{"formula": "uncovered (110) face of molybdenum", "case": "C atom (bonded to 3 H and C; C-C 1.53 Å) of intact adsorbed ZnEt2, surface coverage 0.89 nm⁻²", "xc": "RPBE ΔSCF on r²SCAN+rVV10 geometries", "remark": "its lab check passed, but had no case like this; at best metastable, as a reacted form is lower; a charge-transfer final state, so the main line may lie higher", "C 1s binding energy (referenced to the Fermi level, calibrated to one measured line) [eV]": 284.44}
{"formula": "gaseous GeCl2(NEtMe)", "case": "name: dichloro(ethylmethylamido)germanium", "xc": "ωB97M-V without VV10//ωB97X-D3(BJ)", "remark": "not checked against measurements", "mean static electronic polarisability [Å3]": 17.2}